First-principles data

crystal; space group; case; method; remark; result
Al4 Cu1 Si1; R-3m; -; PET-OMat-S (machine-learned potential); -; lowest q = 0 optical phonon frequency ν_opt (minus sign if imaginary) 88.78 cm⁻¹
Ni1 Pd1 Sn4; P4/mmm; -; PET-OMat-S (machine-learned potential); -; lowest q = 0 optical phonon frequency ν_opt (minus sign if imaginary) 55.53 cm⁻¹
MgH4O2I2; C2/m; -; r²SCAN+D3(BJ); -; "lowest q = 0 optical phonon frequency ν_opt (minus sign if imaginary) 36.19 cm⁻¹; ⟨ε∞⟩ 2.867; mean long-wavelength refractive index 1.693"
ordered Sn₀.₄Ge₀.₆Se₀.₄Te₀.₆; R3m; -; PET-OMat-S (machine-learned potential); -; lowest q = 0 optical phonon frequency ν_opt (minus sign if imaginary) 29.95 cm⁻¹
Cr1 Ni4 Pd1; F-43m; -; PET-OMat-S (machine-learned potential); not the ground state; lowest q = 0 optical phonon frequency ν_opt (minus sign if imaginary) 50.66 cm⁻¹
As2 Ca1 Lu1 Ni2; P-3m1; -; PET-OMat-S (machine-learned potential); -; lowest q = 0 optical phonon frequency ν_opt (minus sign if imaginary) 82.79 cm⁻¹
C1 N3 Nb4; P-3m1; -; PET-OMat-S (machine-learned potential); -; lowest q = 0 optical phonon frequency ν_opt (minus sign if imaginary) 117.0 cm⁻¹
BaSrLu2Se6; Cm; -; PBEsol; -; "lowest q = 0 optical phonon frequency ν_opt (minus sign if imaginary) 47.42 cm⁻¹; ⟨ε∞⟩ 7.153; mean long-wavelength refractive index 2.675"
Be1 S1 Se4 Zn4; R3m; -; MACE-MPA-0 (machine-learned potential); -; lowest q = 0 optical phonon frequency ν_opt (minus sign if imaginary) 39.83 cm⁻¹
ordered Mg₀.₅Zn₀.₅ThN₂; Pmm2; -; MACE-MPA-0 (machine-learned potential); -; lowest q = 0 optical phonon frequency ν_opt (minus sign if imaginary) 65.25 cm⁻¹
MgSc2Rh; P4mm; at 6 GPa; HISS; -; lowest q = 0 optical phonon frequency ν_opt (minus sign if imaginary) 149.8 cm⁻¹
ordered CuIn₀.₅Ga₀.₅Te₂; I-42m; biaxially strained by +0.5% in the (001) plane; PET-MAD-S 1.6 (machine-learned potential); -; lowest q = 0 optical phonon frequency ν_opt (minus sign if imaginary) 52.68 cm⁻¹
ZrZnCuIn; F-43m; -; HSE06; -; lowest q = 0 optical phonon frequency ν_opt (minus sign if imaginary) 129.4 cm⁻¹
L10 AuCu; P4/mmm; +1% uniaxial strain along [110]; r2SCAN; -; lowest q = 0 optical phonon frequency ν_opt (minus sign if imaginary) 141.9 cm⁻¹
ordered In₀.₂₅Ga₀.₂₅Al₀.₅Sb; P-42m; -; LDA; -; lowest q = 0 optical phonon frequency ν_opt (minus sign if imaginary) 44.63 cm⁻¹
C3 Hf1 Nb1 Ti1; Imm2; -; PET-OMAD-S (machine-learned potential); -; lowest q = 0 optical phonon frequency ν_opt (minus sign if imaginary) 177.9 cm⁻¹